When the Vac_N⁰ defect (site 1 of 8) in Sc₂In₃Ga₃N₈ (space group Cm) (32-atom supercell, referenced to the pure elements) is calculated with r2SCAN+D3(BJ) (remark: doubtful: it includes the strain energy of another functional's geometry), the defect formation energy is 2.7 eV.
We ran GGA-PBEsol on SrCa₂In₄O₉ (space group R32) (remark: doubtful) and found that its reciprocal of the direction-averaged inverse hole effective mass is 1.937 m_e.
When the (112̄0) HfTe surface (space group P6̄m2) (slab thickness = 7.4 Å) is calculated with r²SCAN, the ionisation energy is 3.7 eV.
When the (10-10) surface of Hf3IrAu2Al3 (space group P-62m) (17.3 Å film) is calculated with PET-OMAD-S (machine-learned potential), the surface formation energy is 1.9 J m⁻².
We ran HISS on the (100) BeZn₃Te₄ surface (space group I4̄2m) (slab thickness = 11.9 Å) (remark: doubtful: it includes the strain energy of another functional's geometry) and found that its surface formation energy is 0.9 J m⁻².
When vanadium incorporated on the Si sublattice in Hf₂GeSiO₈ (space group Cmm2) (1/4 substitution) is calculated with r²SCAN, the net spin magnetisation per cell is 1 Bohr magnetons and the max. atomic spin moment ms is 0.849 Bohr magnetons.
When the (112̄0) SnZrBr₆ surface (space group R3̄) (slab thickness = 10.2 Å) is calculated with HISS, the EA is 4.3 eV.
We ran MACE-MPA-0 (machine-learned potential) on the (0001) VIr₃ surface (space group P6₃/mmc) (slab thickness = 8.6 Å) and found that its surface formation energy is 2.5 J m⁻².